## α-cristobalite SiO2(101) with 4.9 single silanols per nm², band of the O-H stretch of weakly hydrogen-bonded OH bonded to Si (the lower in wavenumber of 2 such; one mode per cell) at the reacting site before the step Sn-O-H* + HfCl4 → Sn-O-HfCl3* + HCl (earlier: SnCl4 binds at O-H and loses Cl as HCl, then H2O replaces the grafted group's Cl with OH, releasing HCl (three times)), 1.6 nm² cell
r2SCAN+rVV10 results
mean length of the stretching bonds: 0.969 Å
Cartesian force constant between the bond's two atoms (along the bond): 46.7 eV/Å²
hydrogen-bond length from H to O: 2.27 Å